[RPBE on rescaled r²SCAN geometries] ruthenium monoaluminide (Pm3̄m, No. 221), isolated 0.75 nm thick (100) slab, 5 atomic layers, Al-terminated on both sides, ordered O adlayer of 5.6 atoms/nm² on the top surface (remark: this method missed its lab check on elements' work functions): mean work function φ (upper and lower surfaces) = 3.81 eV
[r²SCAN+rVV10] palladium (110) surface, bare before adsorption, with 2.3 × 10¹⁴ Cl atoms/cm² adsorbed, 0.86 nm² slab cell (remark: its electronic state is in doubt; r2SCAN+rVV10's magnetism here may be an artefact; this method missed its lab check on level shifts): E_vac − EF = 5.48 eV, change in work function from the unmodified surface = 0.74 eV
[rev-vdW-DF2] atomic H adlayer on Al/Co-terminated CoAl(110), slab cell with a surface area of 0.91 nm²: surface work function at 23.0 adsorbates/nm² = 4.86 eV, average net Bader charge on each adsorbate at 23.0 nm^-2 = -0.39 e
[rev-vdW-DF2] H adatom overlayer on Ru(101̄1), slab cell with a surface area of 0.93 nm²: surface work function at 9.7 adsorbates/nm² = 5.19 eV, average net Bader charge on each adsorbate at 9.7 nm^-2 = -0.23 e, surface work function at 11.9 adsorbates/nm² = 5.17 eV, average net Bader charge on each adsorbate at 11.9 nm^-2 = -0.22 e, surface work function at 15.1 adsorbates/nm² = 5.09 eV, average net Bader charge on each adsorbate at 15.1 nm^-2 = -0.21 e
[RPBE on rescaled r²SCAN geometries] cobalt monosilicide (P2₁3, No. 198), isolated 0.88 nm thick (100) slab, 16-atomic-layer slab, Co/Si termination on both sides, each cut 0.87 Å above the adjacent Co/Si layer (remark: this method missed its lab check on elements' work functions): electron work function = 4.46 eV
[rev-vdW-DF2] an adlayer of Cp on Si-terminated tetragonal MoSi2(112), 1.65 nm² cell: surface work function at 0.6 adsorbates/nm² = 4.34 eV, average net Bader charge on each adsorbate at 0.6 nm^-2 = -1.58 e, surface work function at 1.2 adsorbates/nm² = 4.16 eV, average net Bader charge on each adsorbate at 1.2 nm^-2 = -1.62 e, surface work function at 1.8 adsorbates/nm² = 4.27 eV, average net Bader charge on each adsorbate at 1.8 nm^-2 = -1.27 e
[rev-vdW-DF2] an adlayer of atomic N on Si-terminated C54-TiSi2(111), 1.36 nm² cell: surface work function at 0.7 adsorbates/nm² = 4.67 eV, average net Bader charge on each adsorbate at 0.7 nm^-2 = -2.08 e, surface work function at 2.2 adsorbates/nm² = 4.65 eV, average net Bader charge on each adsorbate at 2.2 nm^-2 = -2.09 e, surface work function at 4.4 adsorbates/nm² = 4.62 eV, average net Bader charge on each adsorbate at 4.4 nm^-2 = -2.09 e
[rev-vdW-DF2] Al(CH₃) adsorbed on Ni(111), slab cell with a surface area of 0.85 nm²: surface work function at 5.9 adsorbates/nm² = 4.34 eV, average net Bader charge on each adsorbate at 5.9 nm^-2 = 1.13 e, surface work function at 7.1 adsorbates/nm² = 4.34 eV, average net Bader charge on each adsorbate at 7.1 nm^-2 = 1.13 e, surface work function at 8.3 adsorbates/nm² = 4.31 eV, average net Bader charge on each adsorbate at 8.3 nm^-2 = 1.10 e
[rev-vdW-DF2] atomic Br adlayer on the Si-terminated ZrSi₂(021) surface (c < a < b), slab cell with a surface area of 0.92 nm²: surface work function at 7.6 adsorbates/nm² = 5.23 eV, average net Bader charge on each adsorbate at 7.6 nm^-2 = -0.55 e, surface work function at 8.7 adsorbates/nm² = 5.54 eV, average net Bader charge on each adsorbate at 8.7 nm^-2 = -0.53 e, surface work function at 9.8 adsorbates/nm² = 5.61 eV, average net Bader charge on each adsorbate at 9.8 nm^-2 = -0.53 e
[r²SCAN+rVV10] pseudomorphic Re on Rh(100), 3 monolayers: work function, φ = 4.86 eV, minimum interatomic distance between the first monolayer and substrate Rh = 2.67 angstrom, QTAIM (Bader) charge per atom of the first layer = 0.22 e, abs(ms) per atom in the topmost layer, Hirshfeld partitioning = 0.00 Bohr magnetons, εd − EF (top layer) = -0.83 eV
[r²SCAN+rVV10] pseudomorphic Ag film on Fe(100), 2 monolayers: work function, φ = 4.31 eV, minimum interatomic distance between the first monolayer and substrate Fe = 2.76 angstrom, QTAIM (Bader) charge per atom of the first layer = -0.17 e, abs(ms) per atom in the topmost layer, Hirshfeld partitioning = 0.00 Bohr magnetons, εd − EF (top layer) = -4.38 eV
[PBEsol on rescaled r²SCAN geometries] niobium disilicide (P6₂22, No. 180), isolated 0.44 nm thick (0001) slab, number of atomic layers N = 2 (remark: this method missed its lab check on elements' work functions): electron work function = 4.41 eV
[rev-vdW-DF2//r²SCAN+rVV10] copper (100) surface, bare before adsorption, with 1.0 × 10¹⁴ Cl atoms/cm² adsorbed, 1.01 nm² slab cell (remark: r2SCAN+rVV10 missed its lab check on level shifts): E_vac − EF = 4.84 eV, change in work function from the unmodified surface = 0.09 eV
[r²SCAN+rVV10] pseudomorphic Pt film on W(100), 2 monolayers (remark: the slab's magnetism may be an artefact): work function, φ = 4.84 eV, minimum interatomic distance between the first monolayer and substrate W = 2.59 angstrom, QTAIM (Bader) charge per atom of the first layer = -0.63 e, abs(ms) per atom in the topmost layer, Hirshfeld partitioning = 0.00 Bohr magnetons, εd − EF (top layer) = -2.17 eV
[r²SCAN+rVV10] bare TiN(100) slab, inhibitor layer of methanethiol (bound by MeSH → CH3S* + ½ H2), in-plane cell area 1.78 nm², areal density of 0.6 molecules/nm² (remark: its electronic state is in doubt): work function φ = 3.10 eV
[RPBE//r²SCAN+rVV10] molybdenum (110) surface, bare before adsorption, with 10.7 × 10¹⁴ N atoms/cm² adsorbed, 0.84 nm² slab cell (remark: a rebuilt layer, which a real surface needn't reach; r2SCAN+rVV10 missed its lab check on level shifts): E_vac − EF = 4.22 eV, change in work function from the unmodified surface = -0.16 eV
[RPBE on rescaled r²SCAN geometries] RuSi (Pm-3m), free-standing 0.81 nm diameter [100] nanowire, 12 atoms per repeat, as Ru6Si6 (remark: this method missed its lab check on elements' work functions): electron work function = 4.34 eV
[r²SCAN+rVV10] pseudomorphic Co on Rh(100), 2 monolayers: work function, φ = 4.20 eV, minimum interatomic distance between the first monolayer and substrate Rh = 2.58 angstrom, QTAIM (Bader) charge per atom of the first layer = 0.14 e, abs(ms) per atom in the topmost layer, Hirshfeld partitioning = 2.03 Bohr magnetons, εd − EF (top layer) = -1.64 eV
[r²SCAN+rVV10] pseudomorphic Pb on single-layer WS₂, 3 monolayers: work function, φ = 4.05 eV, minimum interatomic distance between the first monolayer and substrate S = 3.70 angstrom, QTAIM (Bader) charge per atom of the first layer = 0.06 e, abs(ms) per atom in the topmost layer, Hirshfeld partitioning = 0.00 Bohr magnetons
[r²SCAN+rVV10] pseudomorphic Ti film on Al(111), 3 monolayers: work function, φ = 4.23 eV, minimum interatomic distance between the first monolayer and substrate Al = 2.81 angstrom, abs(ms) per atom in the topmost layer, Hirshfeld partitioning = 1.31 Bohr magnetons, εd − EF (top layer) = 1.27 eV
[rev-vdW-DF2] layer of N adatoms on the Al-terminated (110) surface of Al₃Ta, slab cell with a surface area of 1.4 nm² (remark: the surface itself rearranges; at best metastable in rev-vdW-DF2; lies above a mixture of thinner and denser layers in rev-vdW-DF2; may be far too high, as forms that rebuild the surface were set aside): surface work function at 8.6 adsorbates/nm² = 4.23 eV, surface work function at 10.8 adsorbates/nm² = 4.45 eV
[RPBE on rescaled r²SCAN geometries] copper dialuminide (I4/mcm, No. 140), isolated 0.57 nm thick (110) slab, 5 atomic layers, Al termination on both faces, as-cut d12 = 1.35 Å to the subsurface Al layer, ordered H overlayer on the top face, coverage 4.9 atoms nm⁻² (remark: this method missed its lab check on elements' work functions): mean work function φ (upper and lower surfaces) = 4.34 eV
[PBEsol on rescaled r²SCAN geometries] columbium (Im3̄m, No. 229), suspended 1.73 nm diameter [111]-oriented nanowire, 37 atoms/cell (remark: this method missed its lab check on elements' work functions): electron work function = 4.28 eV
[RPBE on rescaled r²SCAN geometries] wolfram (Im3̄m, No. 229), suspended 1.28 nm diameter [110]-oriented nanowire, 36 atoms/cell (remark: this method missed its lab check on elements' work functions): electron work function = 4.07 eV
[r²SCAN+rVV10] aluminum (110) surface, bare before adsorption, with 17.8 × 10¹⁴ F atoms/cm² adsorbed, 0.90 nm² slab cell (remark: a rebuilt layer, which a real surface needn't reach; this method missed its lab check on level shifts): E_vac − EF = 3.91 eV, change in work function from the unmodified surface = -0.27 eV
[PBEsol on rescaled r²SCAN geometries] nickel monosilicide (Pnma, No. 62), isolated 1.79 nm thick (100) slab, atomic layers: 28, termination: Si on Ni (both surfaces), as-cut outer layer spacing: 0.87 Å (remark: this method missed its lab check on elements' work functions): electron work function = 4.91 eV
[r²SCAN+rVV10] pseudomorphic W film on Ag(110), 1 ML: work function, φ = 4.67 eV, minimum interatomic distance between the first monolayer and substrate Ag = 2.75 angstrom, QTAIM (Bader) charge per atom of the first layer = 0.39 e, abs(ms) per atom in the topmost layer, Hirshfeld partitioning = 1.35 Bohr magnetons, εd − EF (top layer) = -0.16 eV
[r²SCAN] TaN (P-6m2), free-standing 0.57 nm diameter [10-10] nanowire, 12 atoms per repeat, as Ta6N6 (remark: this method missed its lab check on elements' work functions; magnetic here, unlike the bulk, perhaps spuriously; not relaxed again in its lowest spin state; counted from a Fermi level inside its gap): electron work function = 3.57 eV
[r²SCAN+rVV10] pseudomorphic Pd on single-layer WSe₂, 3 monolayers: work function, φ = 4.53 eV, minimum interatomic distance between the first monolayer and substrate Se = 2.50 angstrom, QTAIM (Bader) charge per atom of the first layer = -0.02 e, abs(ms) per atom in the topmost layer, Hirshfeld partitioning = 0.08 Bohr magnetons, εd − EF (top layer) = -1.67 eV
[rev-vdW-DF2] an adlayer of NO on Ir(111), 1.03 nm² cell (remark: lies above a mixture of thinner and denser layers in rev-vdW-DF2): surface work function at 12.6 adsorbates/nm² = 5.90 eV, average net Bader charge on each adsorbate at 12.6 nm^-2 = -0.36 e, surface work function at 13.6 adsorbates/nm² = 5.39 eV, average net Bader charge on each adsorbate at 13.6 nm^-2 = -0.30 e
[rev-vdW-DF2] Al(CH₃) adsorbed on Co(0001), slab cell with a surface area of 0.85 nm²: surface work function at 1.2 adsorbates/nm² = 4.76 eV, average net Bader charge on each adsorbate at 1.2 nm^-2 = 0.98 e, surface work function at 3.5 adsorbates/nm² = 4.48 eV, average net Bader charge on each adsorbate at 3.5 nm^-2 = 1.02 e, surface work function at 4.7 adsorbates/nm² = 4.49 eV, average net Bader charge on each adsorbate at 4.7 nm^-2 = 1.04 e
[rev-vdW-DF2] layer of O adatoms on the Si-terminated (111) surface of NiSi₂, slab cell with a surface area of 1.15 nm² (remark: the surface itself rearranges; lies above a mixture of thinner and denser layers in rev-vdW-DF2): surface work function at 5.2 adsorbates/nm² = 5.78 eV, average net Bader charge on each adsorbate at 5.2 nm^-2 = -1.42 e, surface work function at 7.8 adsorbates/nm² = 5.96 eV, average net Bader charge on each adsorbate at 7.8 nm^-2 = -1.46 e